Calculated properties

Q: What does MACE-MPA-0 (machine-learned potential) give for a nanosheet of FeMgClI2Br?
A: The energy of mixing from MgFeClBr3 and MgFeClI3 as such sheets is -9.102 meV/atom.